optB88-vdW//rev-vdW-DF2 run on RuOF4* on Zn-precovered Ru(0001), 15.7 Zn nm⁻², 1.02 nm² cell (remark: the same calculation in rev-vdW-DF2 missed its lab check on clean surfaces; an adsorbed state may be short-lived; it binds differently on the clean surface) finished: ΔE_ads relative to the clean surface (positive = weaker adsorption) = 1.64 eV
r2SCAN on HSE06 geometries run on alpha-Al2O3 (R-3c), Co on Al's site, charge -1, spin 3/2, about C3 symmetry, nucleus: Al with 6 O at 1.81 to 1.98 Å, 3.57 Å from the atom with the most spin, mean of 3 alike finished: e²qQ/h of ²⁷Al = -3.67 MHz, ∫(ρ↑ − ρ↓) dV over the atom's Voronoi cell = 0.001 electrons
rev-vdW-DF2//r2SCAN+rVV10 run on hydroxylated β-Ga2O3(010), with 5.8 terminal OH and 5.8 bridging OH per nm², reaction O-H* + Ga(NMe2)3 → O-Ga(NMe2)2* + HNMe2 (first ligand exchange), 1.37 nm² cell (remark: r2SCAN+rVV10 missed its lab check on barriers; a higher saddle may lie on the way; the saddle covers only a later part of the step) finished: E_act, measured from the start of the reaction coordinate = 0.37 eV, TS energy vs. separated reactants = -1.32 eV, overall energy barrier including desorption (largest rise from any state to a later one) = 0.37 eV
harmonic transition-state theory on rev-vdW-DF2 run on surface reaction CH2C(CH2)NC(CH2)N(a) → CH2C(CH2)N(a) + CH2CN(a) on NiSi(010) terminated by both Ni and Si atoms (cell with b < a < c) (remark: this method missed its lab check on barriers; the barrier may be too low, as DFT didn't follow the whole path) finished: common logarithm of the rate constant of the back reaction in s⁻¹ per site, at 300 °C and unit coverages = 4.4
harmonic transition-state theory on RPBE//rev-vdW-DF2 run on the reaction Rh(hfac)(CO)2* → Rh(CO)2* + hfac* on Rh(111) precovered with 5.7 CO per nm², 1.57 nm² cell, hfac: hexafluoroacetylacetonate (remark: the barrier may be too high, as the path starts above the reactants' lowest state; may be too fast, as any rise to the separated fragments isn't counted; the reactant is unbound in this method, so this means little) finished: log10 kf(200 °C) in s⁻¹ = 1.7, log10 kf(300 °C) in s⁻¹ = 3.6, log10 kf(400 °C) in s⁻¹ = 4.9
harmonic transition-state theory on RPBE//rev-vdW-DF2 run on CH3OH* + Cl* → CH3O* + HCl* on Mo(110) predosed to 8.9 Cl per nm², 1.12 nm² cell (remark: the layer rearranges into a higher form than its reference, and a lower one may exist; the saddle has no imaginary mode on a rigid slab) finished: common logarithm of the rate constant of the back reaction in s⁻¹ per site, at 300 °C and unit coverages = 0.9
HSE06 run on As vacancy near the interface of pseudomorphic Al0.25Ga0.75As on GaAs(001), 0.7 Å into the GaAs from interface 1, at a site bonded to 4 Ga (remark: one site in one model; a metastable level; this method missed its lab check) finished: vertical charge transition level above the GaAs VBM (charge +3 → +2) = 0.40 eV, lattice relaxation energy following the vertical +3 → +2 transition = 0.32 eV, configuration-coordinate difference ΔQ between the +3 and +2 charge states = 5.2 amu^½ Å
r2SCAN-D4//rev-vdW-DF2 run on solid Sr(C2H12B2N)2(dme) (C2H12B2N has SMILES [BH3-][N+]([BH3-])(C)C), molecular crystal, space group P-1, 4 formula units per primitive cell, hypothetical packing copied from the Ca analogue (remark: the same calculation in rev-vdW-DF2 missed its lab check on differences between like compounds) finished: sublimation energy excluding zero-point and thermal contributions = 109.9 kJ/mol, Δ_subH at 298 K (approximated by static Δ_subE − 2RT) = 105.0 kJ/mol, D4 dispersion correction to the static sublimation energy = 61.6 kJ/mol